Calculated properties

| crystal | symmetry | case | method | specific surface energy [J/m²] |
|---|---|---|---|---|
| Mg2CdO3 | P-3m1 | (10-12) surface | DFT-r2SCAN | 0.9 |
| Ba3IrO6 | No. 12 | (100) surface | DFT-r2SCAN | 0.8 |